DFT results

Within r2SCAN + T-matrix and Boltzmann transport, a Mg-for-C substitution in 4H-SiC (P6_3mc) (4H, C k site, neutral charge state, off-site Mg (interstitial–vacancy-like), defect concentration 1×10²⁰ cm⁻³) (remark: this method missed its lab check) is found to have an average phonon-defect scattering rate at 2 THz due to force-constant changes only of 0.59 ns⁻¹, an average phonon-defect scattering rate at 3 THz due to force-constant changes only of 3.7 ns⁻¹, an average phonon-defect scattering rate at 4 THz due to force-constant changes only of 17 ns⁻¹, an average phonon-defect scattering rate at 6 THz due to force-constant changes only of 240 ns⁻¹, an average phonon-defect scattering rate at 8 THz due to force-constant changes only of 210 ns⁻¹ and an average phonon-defect scattering rate at 12 THz due to force-constant changes only of 230 ns⁻¹.

P on Si's site in beta-Si3N4 (P63/m) (charge -1, P relaxed off the site, like an interstitial beside a vacancy, no free-carrier scattering, 1e20 defects/cm³) was studied in r2SCAN + T-matrix and Boltzmann transport (remark: this method missed its lab check on dopants that give free carriers; the defect's scattering is probably a little low; this method makes the pure crystal's conductivity far too high), where its average phonon-defect scattering rate at 2 THz due to force-constant changes only equals 0.55 ns⁻¹, its average phonon-defect scattering rate at 3 THz due to force-constant changes only equals 6.9 ns⁻¹, its average phonon-defect scattering rate at 4 THz due to force-constant changes only equals 9.4 ns⁻¹, its average phonon-defect scattering rate at 6 THz due to force-constant changes only equals 110 ns⁻¹, its average phonon-defect scattering rate at 8 THz due to force-constant changes only equals 140 ns⁻¹ and its average phonon-defect scattering rate at 12 THz due to force-constant changes only equals 130 ns⁻¹.

Within PBEsol (partly with r2SCAN force constants) + T-matrix and Boltzmann transport, a H-for-P substitution in cubic AlP (neutral, off-site H, vacancy–interstitial-like, defect concentration 1×10²⁰ cm⁻³) (remark: the same calculation in r2SCAN missed its lab check) is found to have an average phonon-defect scattering rate at 1 THz due to force-constant changes only of 1.1 ns⁻¹, an average phonon-defect scattering rate at 1.5 THz due to force-constant changes only of 14 ns⁻¹, an average phonon-defect scattering rate at 2 THz due to force-constant changes only of 190 ns⁻¹, an average phonon-defect scattering rate at 3 THz due to force-constant changes only of 100 ns⁻¹, an average phonon-defect scattering rate at 4 THz due to force-constant changes only of 93 ns⁻¹ and an average phonon-defect scattering rate at 6 THz due to force-constant changes only of 110 ns⁻¹.

Within PBEsol (partly with r2SCAN force constants) + T-matrix and Boltzmann transport, an O-for-N substitution in wurtzite AlN (P6_3mc) (1E20 defects/cc, defect charge +1, free-carrier scattering off) (remark: the same calculation in r2SCAN missed its lab check on dopants that give free carriers; the defect's scattering is probably a little low) is found to have an average phonon-defect scattering rate at 2 THz due to force-constant changes only of 0.033 ns⁻¹, an average phonon-defect scattering rate at 3 THz due to force-constant changes only of 0.20 ns⁻¹, an average phonon-defect scattering rate at 4 THz due to force-constant changes only of 0.67 ns⁻¹, an average phonon-defect scattering rate at 6 THz due to force-constant changes only of 4.9 ns⁻¹, an average phonon-defect scattering rate at 8 THz due to force-constant changes only of 22 ns⁻¹ and an average phonon-defect scattering rate at 12 THz due to force-constant changes only of 21 ns⁻¹.